* V_O near the SiO2/relaxed Si0.25Ge0.75(001) interface, interface 1, depth 0.0 Å into a-SiO2, 2 silicon neighbors: HSE06 (remark: one site in one model; one charge is only metastable; this method missed its lab check) vertical level above valence band of Si0.25Ge0.75 (charge -2 to -1) 0.62 eV, relaxation energy after the vertical transition (charge -2 to -1) 0.47 eV, mass-weighted displacement ΔQ between the charge states (-1/-2) 2.7 amu^½ Å